Relaxed structures from a DFT study of the reaction Si-O + HCl → Si-Cl + H-O of one molecule with one Si-O bond in borosilicate glass with four B to 15 Si (modelled as Si30B8O72)

They can include metastable forms, forms that only their symmetry keeps from distorting, and reference structures, such as a clean host or a free molecule. Many lattices were held, and may come from another functional. Learned potentials proposed many of the starting structures, and made any amorphous part.

A cell of the film after the reaction (8 B, 1 Cl, 1 H, 72 O and 30 Si atoms), relaxed in r2SCAN+rVV10:
112
Lattice="11.3768 0.2237 0.1267 0.2234 11.6565 -0.1698 0.1243 -0.1699 11.7415" pbc="T T T"
O 5.68 2.523 0.423
Si 6.515 5.743 0.458
Si 9.333 6.748 0.608
O 3.527 4.085 0.673
Si 11.339 4.288 0.702
O 10.119 5.344 0.7
O 10.558 10.822 0.825
Si 6.454 1.177 0.897
O 7.79 6.528 1.032
Si 4.871 3.57 1.377
O 7.881 1.577 1.534
O 5.863 4.821 1.626
O 9.945 7.812 1.651
O 5.55 0.446 2.04
O 0.484 3.792 2.091
O 2.89 0.625 2.273
Si 10.831 11.142 2.385
O 0.913 11.581 2.373
B 2.23 11.362 2.611
O 4.458 2.745 2.704
Si 4.322 1.12 2.852
O 9.569 3.11 2.949
Si 8.61 1.811 2.965
Si 9.816 8.471 3.121
O 9.504 0.481 3.206
O 10.805 9.738 3.176
O 2.712 10.275 3.294
O 8.315 9.025 3.421
Si 11 3.609 3.528
O 7.523 2.11 4.139
O 10.229 7.399 4.247
O 0.298 2.205 4.263
O 4.375 0.803 4.424
O 6.968 7.017 4.384
O 7.025 4.411 4.507
O 10.856 4.878 4.501
B 2.472 9.623 4.474
Si 7.321 8.585 4.617
O 5.947 9.421 4.614
B 7.179 3.141 4.977
O 3.449 8.802 4.977
O 1.324 9.762 5.172
B 3.542 1.399 5.327
Si 10.278 6.163 5.275
Si 7.253 5.775 5.369
O 2.246 0.978 5.45
Si 0.742 1.534 5.657
Si 4.765 9.338 5.737
O 8.805 5.806 5.846
Cl 7.136 11.692 5.828
O 3.968 2.529 5.955
O 8.067 8.704 6.063
O 11.194 0.483 6.178
O 6.986 2.954 6.334
Si 0.372 10.371 6.295
O 4.316 10.727 6.449
O 11.234 6.561 6.515
O 10.436 9.668 6.462
O 6.294 5.891 6.664
O 0.662 2.649 6.84
O 5.345 8.367 6.906
O 9.441 3 7.088
O 3.69 6.469 7.142
B 4.057 2.908 7.25
Si 9.079 9.214 7.199
H 4.804 10.981 7.249
Si 5.243 6.847 7.432
B 3.106 5.299 7.5
Si 7.925 2.844 7.631
O 3.889 4.193 7.608
O 1.798 5.256 7.813
O 1.009 10.343 7.781
Si 7.477 11.626 7.798
Si 10.801 3.251 7.941
Si 0.315 5.855 7.867
O 8.573 10.497 8.053
O 4.354 1.971 8.21
O 9.238 8.062 8.327
O 7.761 1.425 8.402
O 10.798 4.793 8.43
O 6.15 11.227 8.642
O 7.57 3.936 8.773
O 2.155 0.719 8.88
O 5.479 6.753 9.031
Si 1.863 10.877 9.028
O 11.535 7.259 9.101
O 10.793 2.301 9.234
O 3.156 9.95 9.258
Si 3.39 1.585 9.455
Si 10.185 8.003 9.649
O 2.795 2.894 10.148
B 7.768 3.848 10.129
B 3.946 9.25 10.111
O 10.396 9.503 10.21
Si 5.67 11.266 10.197
O 3.538 5.418 10.282
Si 4.559 6.671 10.368
O 3.612 7.979 10.441
O 1.002 10.892 10.403
O 4.251 0.694 10.492
Si 10.017 2.11 10.64
O 5.111 9.798 10.589
O 8.629 2.938 10.68
O 9.752 0.522 10.791
O 9.529 7.122 10.828
O 7.069 4.694 10.918
Si 10.843 10.852 10.98
Si 2.823 4.207 11.07
O 6.669 0.028 11.347
O 1.295 4.548 11.459
O 5.503 6.595 11.671
O 10.966 2.704 11.816

A cell of the film with the gas or its products, at a minimum along the reaction's path (8 B, 1 Cl, 1 H, 72 O and 30 Si atoms), relaxed in r2SCAN+rVV10:
112
Lattice="11.9836 0.0909 0.2505 0.0905 11.5842 0.0179 0.25 0.0179 11.8101" pbc="T T T"
Si 3.269 8.133 0.136
Si 0.715 1.559 0.2
Si 1.052 10.151 0.161
Si 10.154 10.039 0.278
O 11.094 1.818 0.351
O 8.946 2.703 0.53
O 6.73 7.807 0.5
O 1.103 0.076 0.707
O 2.322 9.324 0.668
O 11.607 9.624 0.9
B 10.121 2.347 1.143
O 1.338 2.667 1.173
Si 8.161 8.044 1.166
O 9.398 11.034 1.327
O 3.508 7.106 1.368
B 9.959 6.019 1.456
O 8.77 6.653 1.714
O 8.003 9.063 2.417
O 10.345 2.544 2.464
O 3.57 2.879 2.504
O 10.712 5.532 2.462
Si 1.954 2.942 2.625
Si 8.764 10.459 2.727
O 5.932 3.86 3.032
Si 3.655 7.328 2.967
O 1.518 4.442 3.072
O 3.391 8.877 3.319
O 5.487 1.257 3.359
Si 4.862 2.722 3.449
O 7.744 11.488 3.396
O 5.139 6.914 3.48
B 7.121 4.195 3.635
O 1.437 1.86 3.7
O 8.134 3.292 3.661
O 2.529 6.476 3.737
O 9.974 10.169 3.731
B 10.793 5.503 3.822
Si 9.711 3.023 3.873
B 2.153 5.205 4.016
O 0.343 11.113 3.957
Si 6.248 0.085 4.138
O 5.423 10.336 4.097
O 7.227 5.413 4.246
O 2.982 11.313 4.226
Si 3.871 9.972 4.386
Si 1.469 0.45 4.465
O 10.455 4.344 4.466
O 11.262 6.587 4.503
Si 5.976 6.339 4.743
O 9.964 1.794 4.868
Si 11.05 10.477 4.875
O 4.454 2.963 4.998
O 2.471 4.659 5.231
O 11.529 9.06 5.488
O 6.604 7.518 5.639
O 9.239 7.765 5.638
O 6.514 0.413 5.713
O 4.973 5.473 5.67
Si 10.847 7.604 5.684
Si 3.923 4.251 5.818
O 3.715 9.363 5.883
O 1.247 0.679 6.043
B 9.879 1.102 6.035
O 10.386 11.382 6.066
Si 7.878 8.141 6.409
O 7.688 9.742 6.457
Si 6.801 10.98 6.996
O 11.368 7.036 7.097
O 9.396 1.709 7.158
O 3.787 3.808 7.335
Si 3.928 9.804 7.432
Si 1.519 0.385 7.598
O 5.396 10.463 7.59
O 2.808 10.903 7.811
O 8.014 7.597 7.918
O 7.502 0.183 8.148
O 1.929 1.816 8.224
O 7.216 2.818 8.203
Si 8.28 1.588 8.31
O 1.582 7.182 8.306
O 3.812 8.521 8.402
Si 11.963 7.396 8.546
O 12.234 11.462 8.535
O 6.914 5.378 8.718
Si 3.759 4.302 8.86
O 3.789 5.907 8.884
O 11.559 8.914 8.949
Si 2.996 7.296 9.07
Si 7.556 6.776 9.213
Si 6.649 3.89 9.289
B 1.959 2.406 9.45
O 2.475 3.665 9.609
O 5.081 3.713 9.582
O 11.378 6.304 9.57
Si 11.917 10.331 9.639
O 8.951 1.699 9.803
O 6.451 7.654 10.001
O 10.001 4.106 10.176
O 8.816 6.478 10.178
O 1.254 10.12 10.34
O 1.49 1.709 10.507
Si 10.203 5.696 10.467
O 10.668 10.719 10.626
O 7.451 3.66 10.68
O 2.792 7.473 10.669
Si 8.941 3.022 10.77
H 7.772 0.226 10.919
B 6.152 8.076 11.26
Cl 6.811 11.263 11.441
O 4.96 8.708 11.48
O 9.478 8.735 11.938
O 10.657 5.836 12.002

A cell of the film with the gas or its products, at a minimum along the reaction's path (8 B, 1 Cl, 1 H, 72 O and 30 Si atoms), relaxed in r2SCAN+rVV10:
112
Lattice="11.9836 0.0909 0.2505 0.0905 11.5842 0.0179 0.25 0.0179 11.8101" pbc="T T T"
Si 3.265 8.151 0.132
Si 0.724 1.573 0.194
Si 1.038 10.169 0.156
Cl 6.09 11.569 0.24
O 11.104 1.824 0.346
Si 10.133 10.088 0.264
O 8.958 2.715 0.527
O 6.72 7.86 0.505
O 1.121 0.09 0.701
O 2.304 9.329 0.663
O 11.585 9.667 0.896
B 10.128 2.351 1.138
O 1.344 2.683 1.166
Si 8.156 8.087 1.173
O 9.372 11.074 1.318
O 3.546 7.13 1.356
B 9.942 6.049 1.465
O 8.758 6.695 1.723
O 7.992 9.104 2.422
O 10.355 2.542 2.46
O 3.586 2.875 2.483
O 10.677 5.529 2.467
Si 1.971 2.947 2.616
Si 8.768 10.493 2.728
O 5.939 3.872 3.035
Si 3.681 7.339 2.96
O 1.543 4.446 3.072
O 3.424 8.891 3.308
O 5.507 1.275 3.385
Si 4.868 2.733 3.445
O 7.774 11.517 3.442
O 5.161 6.914 3.471
B 7.131 4.198 3.636
O 1.451 1.863 3.688
O 8.141 3.291 3.655
O 2.544 6.49 3.714
O 10 10.177 3.699
B 10.775 5.5 3.826
Si 9.719 3.017 3.869
B 2.166 5.222 4.012
O 0.362 11.111 3.958
O 5.445 10.352 4.106
Si 6.265 0.103 4.163
O 7.244 5.414 4.25
O 2.998 11.32 4.226
Si 3.893 9.984 4.383
Si 1.483 0.456 4.46
O 10.461 4.335 4.469
O 11.24 6.589 4.502
Si 5.989 6.34 4.741
O 9.973 1.786 4.859
Si 11.06 10.477 4.861
O 4.431 2.979 4.985
O 2.47 4.698 5.241
O 11.528 9.056 5.474
O 6.606 7.523 5.637
O 6.513 0.428 5.743
O 4.981 5.478 5.665
Si 10.844 7.605 5.689
O 9.236 7.763 5.678
Si 3.921 4.266 5.816
O 3.731 9.366 5.876
O 1.26 0.697 6.037
B 9.869 1.09 6.023
O 10.386 11.372 6.052
Si 7.866 8.15 6.426
O 7.682 9.75 6.455
Si 6.805 10.985 7.017
O 9.363 1.689 7.135
O 11.383 7.039 7.095
O 3.797 3.811 7.33
Si 3.932 9.808 7.426
Si 1.529 0.398 7.591
O 5.397 10.464 7.606
O 2.807 10.903 7.801
O 7.959 7.623 7.945
O 7.508 0.158 8.184
O 1.955 1.821 8.221
O 7.194 2.78 8.209
Si 8.284 1.569 8.326
O 1.579 7.196 8.319
O 3.817 8.526 8.397
Si 11.961 7.417 8.546
O 12.241 11.486 8.529
O 6.933 5.35 8.697
Si 3.765 4.307 8.855
O 3.791 5.913 8.867
O 11.559 8.94 8.928
Si 3.002 7.3 9.061
Si 7.531 6.754 9.219
Si 6.652 3.867 9.286
B 1.97 2.415 9.445
O 2.477 3.678 9.602
O 5.081 3.723 9.589
O 11.361 6.344 9.58
Si 11.914 10.353 9.628
O 9.009 1.732 9.775
O 6.389 7.576 10.029
O 10.006 4.138 10.197
O 8.796 6.496 10.188
O 1.248 10.129 10.335
O 1.502 1.717 10.501
Si 10.192 5.727 10.478
O 10.667 10.746 10.609
O 7.459 3.652 10.675
O 2.82 7.475 10.665
Si 8.957 3.024 10.762
B 6.136 8.067 11.266
O 4.959 8.765 11.476
O 9.456 8.78 11.932
H 5.556 10.578 11.852
O 10.647 5.89 12.011

A cell of the film with the gas or its products, at a minimum along the reaction's path (8 B, 1 Cl, 1 H, 72 O and 30 Si atoms), relaxed in r2SCAN+rVV10:
112
Lattice="11.9836 0.0909 0.2505 0.0905 11.5842 0.0179 0.25 0.0179 11.8101" pbc="T T T"
Si 0.556 1.835 0.053
O 2.402 9.606 0.21
Si 10.219 10.348 0.383
O 6.829 8.129 0.472
O 10.982 1.821 0.668
O 8.736 2.481 0.84
O 11.728 9.969 0.881
O 1.35 2.742 1.11
Si 8.324 8.161 1.055
B 10.093 6.008 1.284
O 8.892 6.68 1.303
O 3.346 7.393 1.34
B 9.959 2.266 1.438
O 9.38 11.145 1.524
O 10.771 5.777 2.433
O 3.584 2.65 2.462
O 8.238 8.965 2.46
Si 1.996 2.969 2.554
O 10.183 2.523 2.753
O 1.743 4.525 2.945
Si 3.492 7.578 2.936
Si 8.84 10.405 2.881
O 5.822 3.873 2.999
O 3.181 9.123 3.297
O 4.993 7.192 3.434
O 5.626 1.272 3.493
Si 4.845 2.665 3.463
B 7 4.299 3.556
O 7.742 11.287 3.627
O 1.317 2.005 3.658
O 2.426 6.651 3.707
O 7.979 3.401 3.831
B 10.748 5.723 3.802
O 10.114 10.169 3.808
B 2.195 5.334 3.947
O 7.126 5.621 3.89
Si 9.56 3.19 4.089
O 5.307 10.359 4.205
O 0.416 11.203 4.184
O 2.993 11.584 4.324
Si 6.326 11.612 4.313
O 10.291 4.596 4.431
Si 3.716 10.137 4.424
O 11.264 6.749 4.549
Si 1.459 0.69 4.568
Si 5.914 6.485 4.56
O 4.343 2.985 4.971
Si 11.092 10.556 5.014
O 2.469 4.816 5.19
O 9.786 2.19 5.314
O 5.007 5.502 5.469
O 6.605 7.564 5.529
Si 3.916 4.342 5.745
O 9.242 7.881 5.68
O 11.541 9.154 5.696
Si 10.845 7.685 5.81
O 6.47 0.319 5.878
O 3.423 9.485 5.879
O 10.322 11.551 6.032
O 1.28 1.108 6.119
B 9.738 1.215 6.265
Si 7.837 8.064 6.439
O 7.565 9.625 6.721
O 11.264 7.035 7.229
Si 6.634 10.864 7.157
O 3.845 3.983 7.291
Si 3.648 9.901 7.431
O 9.214 1.501 7.492
O 5.173 10.382 7.615
Si 1.508 0.741 7.672
O 7.984 7.252 7.818
O 2.651 11.112 7.811
O 1.521 6.773 8.318
O 2.079 2.043 8.424
O 3.382 8.639 8.379
Cl 10.221 9.874 8.45
O 7.314 11.603 8.41
O 7.024 2.637 8.461
O 12.053 0.448 8.586
Si 8.053 1.383 8.598
Si 11.904 6.786 8.697
Si 3.769 4.495 8.81
O 3.976 6.097 8.817
O 6.975 5.176 8.986
Si 2.876 7.265 9.041
Si 7.684 6.589 9.24
O 11.37 5.346 9.255
B 1.754 2.887 9.448
Si 6.511 3.737 9.532
O 2.36 4.107 9.508
Si 11.59 10.869 9.571
O 4.913 3.748 9.669
O 11.541 7.832 9.886
O 6.684 7.585 10.017
O 0.943 10.123 10.002
O 8.625 1.42 10.121
O 9.056 6.338 10.084
H 10.621 7.986 10.141
O 0.867 2.522 10.406
O 9.692 3.75 10.402
Si 10.247 5.254 10.42
O 2.701 7.433 10.641
O 10.667 11.259 10.857
O 7.164 3.41 10.987
Si 8.643 2.728 11.085
B 6.256 8.1 11.198
O 4.991 8.602 11.286
Si 1.307 10.378 11.587
O 1.459 0.374 11.821
Si 3.492 8.261 11.781
O 10.833 5.543 11.911
O 9.613 9 11.889

A cell of the film after the reaction (8 B, 1 Cl, 1 H, 72 O and 30 Si atoms), relaxed in r2SCAN+rVV10:
112
Lattice="11.9836 0.0909 0.2505 0.0905 11.5842 0.0179 0.25 0.0179 11.8101" pbc="T T T"
Si 0.552 1.826 0.05
O 2.403 9.604 0.211
Si 10.217 10.328 0.385
O 6.826 8.111 0.483
O 10.978 1.81 0.667
O 8.735 2.481 0.837
O 11.728 9.957 0.881
O 1.354 2.735 1.099
Si 8.32 8.143 1.071
B 10.094 6.005 1.302
O 8.884 6.662 1.333
O 3.368 7.397 1.337
B 9.958 2.267 1.435
O 9.373 11.129 1.518
O 10.781 5.774 2.445
O 3.587 2.645 2.454
Si 1.999 2.964 2.543
O 8.231 8.957 2.47
O 10.187 2.537 2.745
O 1.747 4.521 2.926
Si 3.497 7.579 2.934
Si 8.839 10.398 2.882
O 5.82 3.88 2.991
O 3.177 9.123 3.297
O 4.992 7.196 3.446
O 5.634 1.276 3.486
Si 4.849 2.668 3.455
B 6.997 4.303 3.555
O 7.747 11.286 3.628
O 1.324 2.003 3.654
O 2.425 6.648 3.691
O 7.977 3.403 3.819
B 10.748 5.721 3.814
O 10.118 10.164 3.803
B 2.195 5.33 3.93
O 7.12 5.62 3.905
Si 9.556 3.193 4.083
O 5.309 10.362 4.187
O 0.421 11.202 4.169
O 2.997 11.582 4.335
Si 6.328 11.613 4.307
O 10.284 4.596 4.442
Si 3.721 10.135 4.42
Si 1.46 0.689 4.565
Si 5.91 6.487 4.574
O 11.263 6.747 4.562
O 4.349 2.988 4.964
Si 11.099 10.554 5.005
O 2.467 4.81 5.171
O 9.78 2.182 5.3
O 4.998 5.507 5.482
O 6.605 7.565 5.541
Si 3.909 4.34 5.739
O 9.242 7.898 5.681
O 11.549 9.156 5.692
Si 10.844 7.692 5.816
O 6.465 0.317 5.873
O 3.444 9.475 5.875
O 10.331 11.549 6.024
O 1.267 1.102 6.115
B 9.742 1.211 6.255
Si 7.839 8.069 6.447
O 7.556 9.626 6.739
O 11.257 7.048 7.24
Si 6.63 10.874 7.162
O 3.82 3.971 7.282
Si 3.652 9.896 7.428
O 9.223 1.5 7.483
O 5.167 10.401 7.625
Si 1.497 0.728 7.667
O 8.001 7.245 7.817
O 2.635 11.094 7.797
O 1.515 6.789 8.326
O 2.074 2.025 8.422
O 7.05 2.669 8.448
O 3.399 8.63 8.374
Cl 10.212 9.869 8.441
O 7.308 11.627 8.407
O 12.044 0.437 8.584
Si 8.061 1.4 8.588
Si 11.898 6.801 8.707
Si 3.76 4.479 8.803
O 3.966 6.081 8.81
O 6.957 5.204 9.017
Si 2.881 7.262 9.039
Si 7.687 6.609 9.25
O 11.366 5.363 9.268
B 1.748 2.87 9.446
Si 6.512 3.747 9.532
O 2.356 4.088 9.51
Si 11.584 10.856 9.569
O 4.912 3.731 9.651
O 11.536 7.848 9.898
O 6.704 7.637 10.007
O 0.943 10.121 10.001
O 8.637 1.435 10.11
O 9.053 6.352 10.102
H 10.618 7.99 10.168
O 0.856 2.506 10.4
O 9.688 3.767 10.41
Si 10.245 5.269 10.433
O 2.721 7.433 10.64
O 10.658 11.236 10.856
O 7.159 3.407 10.986
Si 8.642 2.735 11.083
B 6.266 8.121 11.198
O 5.001 8.627 11.285
Si 1.305 10.371 11.586
O 1.456 0.366 11.823
Si 3.505 8.268 11.78
O 10.835 5.556 11.923
O 9.618 8.972 11.905

A cell of the film with the gas or its products, at a minimum along the reaction's path (8 B, 1 Cl, 1 H, 72 O and 30 Si atoms), relaxed in r2SCAN+rVV10:
112
Lattice="11.3768 0.2237 0.1267 0.2234 11.6565 -0.1698 0.1243 -0.1699 11.7415" pbc="T T T"
O 10.654 2.806 0.159
H 2.443 7.767 0.312
Si 9.31 6.721 0.421
O 10.188 5.373 0.481
Si 6.508 5.658 0.461
O 5.582 2.389 0.638
Si 11.303 4.219 0.64
O 3.482 4.042 0.838
O 10.664 10.853 0.824
O 7.829 6.4 0.984
Si 6.4 1.093 1.189
O 9.941 7.859 1.37
Si 4.842 3.546 1.53
Cl 1.947 7.506 1.478
O 7.872 1.543 1.667
O 5.849 4.801 1.665
O 0.424 3.796 2.047
Si 10.924 11.06 2.403
O 5.588 0.483 2.463
O 2.92 0.744 2.515
O 1.056 11.346 2.475
B 2.372 11.35 2.786
O 4.484 2.834 2.936
Si 9.773 8.365 2.891
O 9.555 3.092 3.039
Si 8.669 1.741 3.063
O 8.232 8.834 3.149
O 10.725 9.637 3.137
O 9.644 0.458 3.221
Si 4.338 1.222 3.163
Si 11.029 3.563 3.519
O 3.008 10.396 3.547
O 10.14 7.169 3.906
O 0.369 2.122 4.182
O 6.79 6.896 4.217
O 7.611 1.947 4.29
O 6.827 4.234 4.423
Si 7.341 8.413 4.423
O 10.948 4.786 4.555
O 6.135 9.453 4.67
O 4.333 1.005 4.763
B 2.718 9.952 4.807
B 7.059 3.001 4.977
Si 10.154 6.081 5.092
Si 7.099 5.643 5.201
O 1.436 9.718 5.191
B 3.341 1.594 5.492
Si 0.61 1.463 5.637
O 8.68 5.606 5.561
O 2.154 0.934 5.654
O 8.296 8.362 5.745
O 3.706 9.726 5.714
O 3.478 2.876 5.951
Si 5.269 9.661 6.032
O 11.1 0.362 6.053
O 6.725 2.855 6.299
Si 0.406 10.31 6.267
O 10.937 6.663 6.378
O 6.213 5.852 6.549
O 10.559 9.51 6.456
O 0.344 2.575 6.774
O 5.748 11.001 6.812
Si 9.06 9.169 6.908
O 3.662 6.636 7.045
O 5.572 8.393 7.008
O 8.34 10.592 7.088
B 3.834 3.149 7.234
O 9.119 2.781 7.319
B 2.982 5.511 7.408
Si 5.25 6.854 7.384
O 1.642 5.487 7.55
Si 7.541 2.587 7.655
O 3.722 4.399 7.718
Si 11.481 6.13 7.806
O 1.034 10.433 7.75
Si 7.044 11.242 7.762
Si 10.555 3.214 7.937
O 4.284 2.123 8.025
O 7.168 1.124 8.195
O 10.625 4.806 8.213
O 9.008 8.319 8.286
O 7.118 3.63 8.824
O 2.321 0.655 8.932
O 11.303 7.284 8.933
O 5.43 6.628 8.982
Si 1.922 10.849 9.018
O 3.138 9.81 9.233
O 6.771 10.528 9.185
O 10.786 2.417 9.316
Si 3.616 1.518 9.366
Si 10.006 8.064 9.541
O 4.695 0.598 10.115
B 7.536 3.625 10.126
B 3.877 9.169 10.175
O 10.371 9.478 10.228
O 3.121 2.704 10.308
O 3.55 5.305 10.38
Si 4.569 6.555 10.353
O 3.591 7.855 10.437
O 1.034 10.852 10.373
Si 5.841 11.015 10.403
Si 9.936 2.055 10.645
O 8.476 2.733 10.569
O 9.321 7.103 10.645
O 9.76 0.452 10.723
O 4.904 9.766 10.847
O 6.982 4.52 10.967
Si 10.878 10.819 10.969
Si 2.895 4.046 11.148
O 1.312 4.257 11.346
O 5.554 6.551 11.629
O 6.807 11.462 11.611

A cell of the film with the gas or its products, at a minimum along the reaction's path (8 B, 1 Cl, 1 H, 72 O and 30 Si atoms), relaxed in r2SCAN+rVV10:
112
Lattice="11.3768 0.2237 0.1267 0.2234 11.6565 -0.1698 0.1243 -0.1699 11.7415" pbc="T T T"
O 10.061 2.535 0.44
O 10.405 5.152 0.475
Si 6.756 5.808 0.52
Si 9.596 6.547 0.484
O 5.59 2.662 0.635
O 3.486 4.314 0.721
Si 11.126 3.73 0.765
O 10.298 10.854 0.852
Si 6.295 1.305 1.197
O 8.15 6.274 1.172
O 10.315 7.679 1.398
Si 4.809 3.816 1.489
O 5.819 5.079 1.629
O 7.727 1.655 1.837
O 0.31 3.461 2.149
O 5.315 0.688 2.342
O 0.573 -0.01 2.402
Si 10.751 11.113 2.382
O 2.665 1.018 2.523
B 2.063 11.642 2.732
O 4.344 3.081 2.86
Si 10.047 8.307 2.869
Si 4.119 1.475 3.088
O 8.495 8.757 3.069
O 10.918 9.656 3.078
Si 8.516 1.708 3.243
O 9.417 0.358 3.337
O 9.464 3.009 3.362
O 2.534 10.656 3.55
Si 10.987 3.433 3.699
O 10.409 7.191 3.967
O 6.927 6.96 4.154
Si 7.561 8.449 4.348
O 0.338 2.047 4.42
O 6.851 4.276 4.417
O 7.435 1.92 4.453
O 6.415 9.574 4.491
O 11.059 4.751 4.604
O 4.153 1.17 4.674
B 2.687 10.118 4.795
B 6.973 3.066 5.057
Si 7.196 5.702 5.141
Si 10.29 6.07 5.114
O 3.93 9.896 5.293
B 3.22 1.698 5.512
O 8.779 5.633 5.479
O 1.621 9.701 5.54
O 8.459 8.404 5.715
Si 5.438 9.797 5.774
O 2.139 0.956 5.912
Si 0.568 1.399 5.873
O 3.317 3.025 5.867
O 11.086 0.266 6.149
O 6.63 3.044 6.383
O 11.026 6.607 6.434
O 6.33 5.964 6.486
Si 0.47 10.293 6.487
O 5.882 11.112 6.615
O 10.661 9.451 6.701
O 5.684 8.531 6.759
Si 9.118 9.111 7.008
O 0.22 2.435 7.054
B 3.76 3.232 7.138
O 3.87 6.784 7.281
Si 5.483 7.043 7.346
O 8.379 10.514 7.252
O 9.004 3.072 7.523
O 1.818 5.606 7.539
B 3.17 5.633 7.464
O 3.882 4.478 7.628
Si 7.427 2.719 7.738
Si 0.264 5.936 7.728
Si 7.061 11.295 7.717
O 4.067 2.105 7.872
O 1.013 10.639 7.967
O 7.238 1.171 8.091
Si 10.477 3.286 8.159
O 9.007 8.176 8.339
O 10.837 4.841 8.373
O 6.841 3.649 8.94
O 5.976 7.006 8.888
O 11.403 7.357 8.916
O 6.582 10.696 9.141
O 2.226 0.842 9.336
Si 1.836 11 9.296
Si 3.57 1.752 9.374
O 2.983 9.89 9.49
O 10.541 2.539 9.599
Si 10.052 7.97 9.578
O 3.232 3.163 10.045
O 4.724 0.938 10.131
B 7.353 3.59 10.209
O 4.493 5.388 10.317
Si 5.178 6.847 10.29
B 3.943 9.334 10.28
O 10.335 9.398 10.269
O 4.035 7.985 10.352
Si 5.79 11.289 10.41
O 9.512 0.311 10.601
O 8.08 2.48 10.559
H 1.006 2.637 10.603
O 0.848 10.957 10.579
O 9.524 6.94 10.714
Si 9.565 1.913 10.753
Cl 1.738 5.81 10.824
Si 3.281 4.504 10.927
O 4.827 10.121 10.972
Si 10.681 10.781 11.009
O 7.21 4.612 11.065
O 1.169 3.032 11.47
O 6.157 6.925 11.581
O 6.584 0.07 11.749

A cell of the film after the reaction (8 B, 1 Cl, 1 H, 72 O and 30 Si atoms), relaxed in r2SCAN+rVV10:
112
Lattice="11.3768 0.2237 0.1267 0.2234 11.6565 -0.1698 0.1243 -0.1699 11.7415" pbc="T T T"
O 10.052 2.568 0.45
O 10.44 5.183 0.476
Si 6.774 5.797 0.522
Si 9.601 6.561 0.481
O 5.571 2.658 0.625
O 3.477 4.332 0.739
Si 11.134 3.749 0.778
O 10.326 10.869 0.859
Si 6.292 1.31 1.194
O 8.165 6.262 1.181
O 10.3 7.712 1.385
Si 4.806 3.818 1.49
O 5.828 5.071 1.624
O 7.721 1.677 1.831
O 0.306 3.476 2.167
O 5.319 0.691 2.343
O 0.586 -0.023 2.447
Si 10.754 11.12 2.397
O 2.67 1.025 2.531
B 2.089 11.633 2.74
O 4.349 3.084 2.862
Si 10.018 8.317 2.864
Si 4.127 1.478 3.093
O 8.463 8.761 3.064
O 10.888 9.662 3.096
Si 8.51 1.725 3.239
O 9.417 0.379 3.33
O 9.453 3.03 3.368
O 2.606 10.644 3.53
Si 10.976 3.447 3.713
O 10.373 7.181 3.944
O 6.894 6.967 4.153
Si 7.538 8.451 4.349
O 7.426 1.925 4.447
O 0.316 2.057 4.435
O 6.807 4.274 4.399
O 6.398 9.581 4.511
O 11.05 4.763 4.624
O 4.167 1.181 4.681
B 2.691 10.112 4.785
B 6.959 3.071 5.049
Si 7.16 5.697 5.125
Si 10.251 6.076 5.105
O 3.906 9.873 5.341
B 3.225 1.706 5.511
O 8.743 5.614 5.452
O 1.585 9.72 5.484
O 8.454 8.393 5.707
Si 5.423 9.792 5.799
O 2.14 0.961 5.895
Si 0.57 1.411 5.885
O 3.312 3.033 5.872
O 11.082 0.285 6.186
O 6.646 3.06 6.381
O 10.951 6.639 6.433
O 6.304 5.952 6.477
Si 0.469 10.295 6.48
O 5.855 11.108 6.645
O 10.656 9.457 6.696
O 5.687 8.523 6.775
Si 9.112 9.116 6.994
O 0.251 2.449 7.073
B 3.731 3.237 7.152
O 8.371 10.524 7.203
O 3.861 6.783 7.285
Si 5.475 7.033 7.35
O 9.024 3.05 7.518
B 3.132 5.648 7.454
O 1.78 5.658 7.463
Si 7.442 2.719 7.732
O 3.812 4.478 7.665
Si 0.23 5.961 7.707
Si 7.065 11.295 7.713
O 4.058 2.108 7.874
O 1.049 10.597 7.956
O 7.229 1.175 8.083
Si 10.489 3.295 8.162
O 8.992 8.203 8.341
O 10.826 4.856 8.36
O 6.869 3.658 8.935
O 5.979 6.986 8.888
O 11.385 7.372 8.91
O 6.639 10.681 9.149
O 2.237 0.818 9.33
Si 1.861 10.97 9.289
Si 3.584 1.723 9.375
O 3.021 9.874 9.489
O 10.554 2.568 9.613
Si 10.035 7.984 9.578
O 4.741 0.892 10.104
O 3.268 3.118 10.086
B 7.371 3.584 10.206
O 4.528 5.357 10.339
Si 5.195 6.825 10.296
B 3.972 9.307 10.282
O 10.323 9.404 10.281
O 4.042 7.955 10.363
Si 5.821 11.263 10.407
O 8.084 2.46 10.549
O 9.555 0.325 10.606
H 1.005 2.65 10.616
O 0.876 10.921 10.573
Cl 1.753 5.768 10.732
O 9.511 6.945 10.709
Si 9.579 1.926 10.761
Si 3.301 4.482 10.928
O 4.871 10.082 10.966
Si 10.703 10.781 11.014
O 7.243 4.6 11.071
O 1.178 3.023 11.492
O 6.183 6.916 11.579
O 6.594 0.068 11.755
